Calculated properties

transition-state theory on rev-vdW-DF2//r2SCAN+rVV10 (no better than guessing on published processes) run on clean Cu(111) vs. amorphous SiO2 with 4.1 OH/nm², initial uptake of tetraisopropoxohafnium with no inhibitor, p_precursor = 10 Pa (remark: this method missed its lab check on sticking probabilities; first steps on ideal surfaces, not a film's selectivity; one patch of a glass that a learned potential made; the limits are for a further step that takes 1 s or no time; the slab has a lower form; this approach missed its lab check on selectivity; uptake on Cu(111) may be too high) finished: lower limit of log10 of the uptake-rate ratio Cu(111)/SiO2 at 150 °C = -2.8, lower limit of log10 of the uptake-rate ratio Cu(111)/SiO2 at 250 °C = -3.8, lower limit of log10 of the uptake-rate ratio Cu(111)/SiO2 at 350 °C = -4.3, maximum log10 ratio of uptake rates, Cu(111) over SiO2, at 150 °C (upper bound) = 0.0, maximum log10 ratio of uptake rates, Cu(111) over SiO2, at 250 °C (upper bound) = -0.7, maximum log10 ratio of uptake rates, Cu(111) over SiO2, at 350 °C (upper bound) = -1.6